Calculated properties

formula  space group  theory  result
ZnZr<sub>2</sub>Se<sub>4</sub>  Fd-3m  r2SCAN meta-GGA  D(E<sub>F</sub>) 0.61 per eV per atom
Ca3MgGa2  P4/mmm  r2SCAN meta-GGA  formation energy from the elements -0.35 eV atom⁻¹